r2SCAN with spin–orbit coupling run on PdCaTe in P6₃/mmc, electron transport (remark: The undoped crystal's own electrons and holes change the coefficient by 10 μV/K or more up to 10¹⁸ per cm³ at 300 K, up to 10¹⁹ at 600 K and up to 10²⁰ at 900 K, and the second set's often at heavier doping and lower temperature too. Those values, of which some even have their sign reversed, hang on the gap, and on giving electrons and holes the same relaxation time. r2SCAN usually makes a gap too narrow. HSE06 gives these bands a gap of 0.14 eV) finished: Seebeck coefficient S at T = 600 K and doping concentration 1e+18 cm⁻³ = 16 uV/K, Seebeck coefficient S at T = 600 K and doping concentration 1e+19 cm⁻³ = -94 uV/K, Seebeck coefficient S at T = 600 K and doping concentration 1e+20 cm⁻³ = -216 uV/K, Seebeck coefficient S at T = 600 K and doping concentration 1e+21 cm⁻³ = -168 uV/K
r2SCAN with spin–orbit coupling run on cubic double perovskite BiNaRb₂F₆, valence-band holes (remark: The holes are so heavy that they may hop rather than move in bands, which the calculation assumes) finished: Seebeck coefficient S at T = 600 K and doping concentration 1e+18 cm⁻³ = 832 uV/K, Seebeck coefficient S at T = 600 K and doping concentration 1e+19 cm⁻³ = 634 uV/K, Seebeck coefficient S at T = 600 K and doping concentration 1e+20 cm⁻³ = 435 uV/K, Seebeck coefficient S at T = 600 K and doping concentration 1e+21 cm⁻³ = 232 uV/K
HSE06 with spin–orbit coupling run on chalcopyrite GaAlAs2 in I-42d, electrons finished: Seebeck coefficient S at T = 600 K and doping concentration 1e+18 cm⁻³ = -598 uV/K, Seebeck coefficient S at T = 600 K and doping concentration 1e+19 cm⁻³ = -401 uV/K, Seebeck coefficient S at T = 600 K and doping concentration 1e+20 cm⁻³ = -217 uV/K, Seebeck coefficient S at T = 600 K and doping concentration 1e+21 cm⁻³ = -91 uV/K
HSE06 with spin–orbit coupling run on coesite (SiO₂), electron transport finished: Seebeck coefficient S at T = 600 K and doping concentration 1e+18 cm⁻³ = -486 uV/K, Seebeck coefficient S at T = 600 K and doping concentration 1e+19 cm⁻³ = -291 uV/K, Seebeck coefficient S at T = 600 K and doping concentration 1e+20 cm⁻³ = -119 uV/K